DFT results

Formula	Space group	System	lab value	Theory	Result
SnSi7C2	Cm	-	-	PBEsol	formation energy 0.25 eV per atom
L12 NbIr$_3$	-	-	-	PBEsol+D3(BJ)	bulk modulus 369 GPa
CoAl2SO8	Cmmm	+1.6% biaxial strain in the (001) plane	-	r2SCAN	volume 8.6 Å³ per atom
FrK$_2$Ag$_3$Sb$_2$	R$\bar{3}$m	-	-	HSE06	volume 34.2 Å³ per atom
MgY2Ag	P21/m	-	-	PBEsol	density of states within about 0.4 eV of the Fermi level 0.887 states/eV per atom; energy relative to the P4mm order 9.472 meV/atom
xenon	Fm$\bar{3}$m	P = 2 GPa	-	TASK	mean electron effective mass 0.49 electron masses
stannite Cu2ZnSiTe4	I-42m	-	band gap 1.47 eV (stannite, 300 K, direct)	rSCAN	calculated smallest direct gap 0.595 eV
HgI	I4/mmm	-2% biaxial strain in the (001) plane	-	MGGAC	calculated smallest direct gap 2.676 eV